{"formula": "Mg2ZnS3", "sg": "#9", "case": "In replacing Mg (In_Mg) (site 2 of 2), 1 in 12", "xc": "HSE06", "calculated widest DOS gap near the Fermi level E_F [eV]": 2.604, "calculated energy gap between occupied and unoccupied states [eV]": 0.472, "total spin magnetic moment of the cell [μB]": 1, "largest local magnetic moment (spin contribution) [μB]": 0.251}
{"formula": "Au3AgSn3", "sg": "#148", "xc": "r²SCAN", "volume per atom [Å3/atom]": 23.6}
{"formula": "HfZrGe2", "sg": "#166", "case": "neutral missing Zr atom (v_Zr), 28-atom cell, from the pure elements", "xc": "r²SCAN+SOC", "remark": "doubtful: it includes the strain energy of another functional's geometry", "energy of formation [eV]": 4.75}
{"formula": "SiGe", "sg": "#44", "xc": "GFN1-xTB (tight binding)", "calculated widest DOS gap near the Fermi level E_F [eV]": 0.236, "calculated energy gap between occupied and unoccupied states [eV]": 0.236, "measured": "Si0.5Ge0.5 (alloy, amorphous): optical gap = 1.45 eV (film, hydrogenated a-Si,Ge:H, about 50 at.% Ge, glow discharge, Tauc plot)"}
{"formula": "Ca4In2O", "sg": "I41/amd", "xc": "r²SCAN", "E_f [eV/atom]": -1.27}
{"formula": "Zr2Sn2S7Se", "sg": "P3m1", "case": "Br substituting for S (site 5 of 7), 3.57% Br", "xc": "HSE06+D3(BJ)", "calculated widest DOS gap near the Fermi level E_F [eV]": 1.000, "calculated energy gap between occupied and unoccupied states [eV]": 0.000}
{"formula": "Fe3Co3Pt2Ni2", "sg": "P4mm", "xc": "SevenNet-l3i5 (machine-learned potential)", "elastic stiffness c44 [GPa]": 118.3, "Poisson's ratio (Hill)": 0.321, "longitudinal wave speed c_L in a polycrystal [km s⁻¹]": 4.579, "transverse sound velocity v_t of the polycrystalline aggregate [km s⁻¹]": 2.353, "elastic Debye temperature θ_D [K]": 340.1}
{"formula": "Pd3PtAu2Zn2", "sg": "I4mm", "xc": "PBEsol", "E_f [eV/atom]": -0.35}
{"formula": "Sn2Ge3SeTe4", "sg": "#160", "case": "(11-20) surface, 4.3 Å film", "xc": "MACE-MPA-0 (machine-learned potential)", "surface energy per unit area [J/m²]": 0.15}
{"formula": "rock-salt CdSe", "case": "Ru replacing Cd (Ru_Cd), 6.25% Ru", "xc": "HSE06", "calculated energy gap between occupied and unoccupied states [eV]": 0.000}
{"formula": "Ti4GaAlN2", "sg": "#187", "xc": "HSE06", "calculated energy band gap [eV]": 0.00}
{"formula": "rhombohedral Bi2Te3", "case": "Sc replacing Bi (Sc_Bi), 1 in 14", "xc": "r²SCAN+rVV10", "unit cell dimension a [Å]": 4.375, "lattice parameter c [Å]": 31.57, "mean distance between the dopant and its 6 nearest neighbours [Å]": 2.972, "relative change in volume per atom [%]": -1.018}
{"formula": "HfTa4Nb5", "sg": "P4/mmm", "case": "(101) surface, 9.7 Å film", "xc": "HISS", "vacuum work function [eV]": 3.71}
{"formula": "double perovskite MgLa2GeO6", "case": "Zr replacing La (Zr_La), 1 in 6", "xc": "HSE06", "calculated widest DOS gap near the Fermi level E_F [eV]": 4.435, "calculated energy gap between occupied and unoccupied states [eV]": 1.236, "total spin magnetic moment of the cell [μB]": 1, "largest local magnetic moment (spin contribution) [μB]": 0.705}
{"formula": "LaYBiTe", "sg": "R3m", "xc": "PBEsol", "D(E) averaged from about 0.4 eV below to about 0.4 eV above E_F [states/eV per atom]": 0.453}
{"formula": "SiGeBi2Te6", "sg": "#157", "xc": "LDA", "bulk elastic modulus [GPa]": 28}
{"formula": "CaO2", "sg": "C2/c", "case": "(010) surface, 8.9 Å film", "xc": "LDA", "valence band maximum below the vacuum level [eV]": 3.73}
{"formula": "antiperovskite Sr3NBi", "xc": "LDA", "bulk elastic modulus [GPa]": 54}
{"formula": "Bi2PoSe2", "sg": "#160", "xc": "vdW-DF-C09", "elastic stiffness c33 [GPa]": 61.27, "elastic stiffness c44 [GPa]": 34.86, "Poisson's ratio (Hill)": 0.272}
{"formula": "Zr2C", "sg": "#166", "case": "(10-11) surface, 11.3 Å film", "xc": "MS0", "remark": "doubtful: it includes the strain energy of another functional's geometry", "surface energy per unit area [J/m²]": 2.21}
{"formula": "Hg2TeBr3", "sg": "P21/c", "case": "neutral Te vacancy, 24-atom cell, from the pure elements", "xc": "rVV10", "energy of formation [eV]": 1.29}
{"formula": "Y8AsP3Te4", "sg": "#166", "case": "Lu replacing Y (Lu_Y) (next to 1 As, 2 P and 3 Te), 1 in 16", "xc": "r²SCAN", "unit cell dimension a [Å]": 8.271, "lattice parameter c [Å]": 21.15, "mean distance between the dopant and its 6 nearest neighbours [Å]": 2.941, "relative change in volume per atom [%]": -0.447}
{"formula": "Ca2LaAl9", "sg": "C2/m", "case": "neutral La interstitial, 36-atom cell, from the pure elements", "xc": "PBEsol", "energy of formation [eV]": 2.31}
{"formula": "Ta2Mo5", "sg": "I4/mmm", "xc": "PBEsol", "E_f [eV/atom]": -0.15}
{"formula": "PdNi3N", "sg": "#12", "case": "neutral missing N atom (v_N), 30-atom cell, from the pure elements", "xc": "r²SCAN", "energy of formation [eV]": 0.39}
{"formula": "arsenopyrite-type FeAsTe", "case": "(100) surface, 11.2 Å film", "xc": "r²SCAN", "calculated smallest direct gap [eV]": 0.369}
{"formula": "In4P3Sb", "sg": "#1", "case": "Al replacing In (Al_In) (site 1 of 8), 1 in 16", "xc": "r²SCAN", "calculated energy gap between occupied and unoccupied states [eV]": 0.103}
{"formula": "Y2Pt4InGa", "sg": "#164", "case": "(10-10) surface, 3.8 Å film", "xc": "r²SCAN+D3(BJ)", "calculated energy band gap [eV]": 0.00}
{"formula": "TiMnAl2", "sg": "P4/mmm", "case": "Re substituting for Mn, 1 in 8", "xc": "PBEsol", "unit cell dimension a [Å]": 2.782, "lattice parameter c [Å]": 7.438, "mean distance between the dopant and its 12 nearest neighbours [Å]": 2.681, "relative change in volume per atom [%]": 1.141}
{"formula": "PdSe2", "sg": "#61", "case": "Be replacing Pd (Be_Pd), 1 in 8", "xc": "PET-MAD-S 1.6 (machine-learned potential)", "substitution energy [eV]": 0.26}
{"formula": "Ba2FeNbO6", "sg": "#123", "case": "Hf replacing Nb (Hf_Nb), 1 in 4", "xc": "HSE06", "remark": "not the ground state", "D(E) averaged from about 0.4 eV below to about 0.4 eV above E_F [states/eV per atom]": 0.041, "spin polarisation in the vicinity of the Fermi level [%]": 99.99, "largest local magnetic moment (spin contribution) [μB]": 4.100}
{"formula": "Ta14WMo", "sg": "#123", "case": "neutral missing Ta atom (v_Ta) (site 2 of 5), 32-atom cell, from the pure elements", "xc": "PET-OMAD-S (machine-learned potential)", "energy of formation [eV]": 2.73}